First-principles data

We ran r2SCAN on r2SCAN+rVV10 geometries on an N atom (bonded to 2 C and Ta; one of 3 alike) of intact adsorbed Ta(NtBu)(NEt2)3 on amorphous Al2O3 with 7.2 OH groups/nm² (surface coverage 0.45 nm⁻²) (remark: one small patch, and a learned potential made the glass; the surface is metastable, as it has a lower form; at best metastable, as a reacted form is lower) and found that its ground-state Bader charge of N is -1.26 e, its QTAIM charge of N in the presence of the core hole, including the hole's charge is -1.19 e, its adsorbate Bader electron gain in the core-hole state (overstates charge transfer) is 0.10 and its range of initial-state N 1s core-level shifts among like atoms (max − min) is 0.28 eV.

We ran r2SCAN on r2SCAN+rVV10 geometries on an N atom (in a molecule with no bond to the surface; bonded to 3 C; one of 2 alike) of intact adsorbed 1,3-dimethylimidazol-2-ylidene on silylated SiO2 (α-cristobalite, (101) face) with 2.4 –OSi(CH₃)₃ and 2.4 residual OH per nm² (surface coverage 0.61 nm⁻²) (remark: one of several forms of this termination) and found that its ground-state Bader charge of N is -1.36 e, its QTAIM charge of N in the presence of the core hole, including the hole's charge is -1.23 e and its adsorbate Bader electron gain in the core-hole state (overstates charge transfer) is 0.12.